Computed values

- BeNaAgSiSe4 in I-4: r2SCAN meta-GGA electron effective mass m* 0.19 m0